DFT results

1. As2Se3 glass, one N2 molecule: transition-state theory on r²SCAN on r²SCAN+rVV10 geometries (remark: not checked against measurements; a learned potential made the glass; uncertain by an order of magnitude or more; a real film may be far more permeable; in some cells one of the path's saddles is unconfirmed, so the barrier may be too low, or a lower path may be missing, or the top is approximate, as no saddle converged, or what the saddle joins is unconfirmed, or the barrier is only a lower bound for its path) decadic logarithm of the gas permeability coefficient in mol/(m s Pa), low-concentration limit, 25 °C, median of 5 model cells -35.7, decadic logarithm of the gas permeability coefficient in mol/(m s Pa), low-concentration limit, 200 °C, median of 5 model cells -27.8, decadic logarithm of the gas permeability coefficient in mol/(m s Pa), low-concentration limit, 400 °C, median of 5 model cells -23.8
2. Ga2O3 in the amorphous phase, O atom (neighbours Ga at 1.82 Å (which has 4 O), Ga at 1.88 Å (5 O), Ga at 1.93 Å (4 O); 2.4 Å from the defect) at an O vacancy holding one H (charge -1; as H on metal; the missing O was bonded to 3 Ga; nearest metals Ga at 1.4 Å, Ga at 1.5 Å, Ga at 2.6 Å, Ga at 2.8 Å and Ga at 3.4 Å): LAK on r²SCAN geometries (remark: such values missed their lab check; a learned potential made the glass; the structure isn't a minimum in HSE06; metals trap two of the electrons) C_Q (e²qQ/h) of ¹⁷O 5.46 MHz, η (EFG) 0.43
3. gas-phase dissociative electron attachment e⁻ + In(NH2)(NHtBu)2 → In(NHtBu)2⁻ + NH2: ωB97M-V//ωB97X-D3(BJ) (remark: not checked against measurements) thermochemical threshold at 0 K 1.12 eV
4. SiH3CH3* → SiH2CH3* + H* on Si-terminated IrSi(011) (b < a < c) with 5.1 F nm⁻² preadsorbed, in-plane cell area 1.57 nm²: RPBE//rev-vdW-DF2 (remark: any barrier to entering the layer is left out) apparent activation energy relative to the gas-phase reactant 0.23 eV
5. bixbyite In2O3 (Ia-3), Sn on In's site next to interstitial O, charge 0, spin 1/2, on the In site with 6 O at a mean 2.19 Å, about C1 symmetry, nucleus: In with 6 O at 2.13 to 2.31 Å, 3.17 Å from the atom with the most spin: DD-PBE0 on HSE06 geometries (remark: this charge is never the stable one; the isotropic part lacks core polarization) ¹¹⁵In isotropic hyperfine constant -53.6 MHz, ¹¹⁵In dipolar hyperfine coupling T (A∥ = A_iso + 2T) -1.18 MHz
6. polar orthorhombic (Pca21) Hf0.5Zr0.5O2 with Mg on 6.25% of the cation sites and Ta on 12.5% of the cation sites, stress-free, one quasi-random Hf13Zr13Ta4Mg2O64 cell: r²SCAN (remark: not checked against measurements) cell length a 5.256 angstrom, b-axis length 5.020 angstrom, lattice constant c 5.059 angstrom
7. RuCl4* → RuCl3* + Cl* on Ru(0001) precovered with 4.9 C2H5/nm², in-plane cell area 1.02 nm²: harmonic transition-state theory on r²SCAN+rVV10//rev-vdW-DF2 (remark: the same calculation in rev-vdW-DF2 missed its lab check on clean surfaces' barriers; the layer rearranges into a higher form than its reference, and a lower one may exist; the layer has a lower arrangement that the search missed; the barrier may be too high, as the path starts above the reactants' lowest state; the search may have missed a lower arrangement of the layer; may be too fast, as any rise to the separated fragments isn't counted; may be bound too weakly, as this method favours another spin) lg(k_fwd/s⁻¹) at 200 °C 1.0, lg(k_fwd/s⁻¹) at 300 °C 3.0, lg(k_fwd/s⁻¹) at 400 °C 4.4
8. amorphous In-Ga-Zn oxide (In:Ga:Zn = 2:1:2), O atom (bonded to 1 In, 1 Ga and 1 Zn; 3.55 Å from the defect) at an O vacancy (charge +2; the missing O was bonded to 3 In and 1 Zn; nearest metals Zn at 2.0 Å, In at 2.2 Å, In at 2.6 Å, Zn at 2.8 Å and In at 3.2 Å): r²SCAN (remark: not checked against measurements; a learned potential made the glass; without the cell's charged background, about 0.2 eV higher per unit of positive charge; with the core hole its sign may differ) initial-state ΔBE(O 1s) vs. the O mean in the defect-free film -0.20 eV, change in the atom's initial-state O 1s binding energy on introducing the defect -0.10 eV
9. ordered Mg0.5Zn0.5Se (P-4m2), interstitial silicon, ordered alloy: DD-RSH-CAM (remark: the guest may have taken a host atom's site) minimum Si–Se interatomic distance in charge state +4 2.27 angstrom
10. a single W adatom on bare GaAs(110), including any reaction with the surface: GGA-PBEsol (remark: the same calculation in r2SCAN+rVV10 missed its lab check; may include a change of the surface itself; an atom lies within the surface; it reacts with the surface, and a lower structure may well be missing) E_bind vs. free atom (> 0 if bound) 5.95 eV
11. unmodified RuAl (110) surface, ordered monolayer of the phosphonic acid C10H6F17O3P (R-PO(OH)2 → RPO3H* + ½ H2, R = 1H,1H,2H,2H-perfluorodecyl), areal density 2.66 nm⁻², 1-molecule supercell: rev-vdW-DF2 (remark: this kind of calculation missed its lab check; r2SCAN+rVV10's magnetism here may be an artefact; such tilts were far too large) chain tilt angle from the surface normal 47 deg
12. BiSbTe3 (P2/m), interstitial Mo, an ordered alloy, in the growth that favours it most, with chemical potentials relative to the elements of -0.48 eV for Mo: r²SCAN+rVV10 with HSE06 band edges (remark: an unsure finite-size correction; a lower state may be missing; not checked against measurements) formation energy (charge +3, Fermi level at VBM) 1.33 eV, formation energy (charge +2, Fermi level at VBM) 1.84 eV, formation energy (charge +1, Fermi level at VBM) 2.20 eV, formation energy (charge 0, Fermi level at VBM) 2.72 eV, E_form (E_F at midgap) 2.24 eV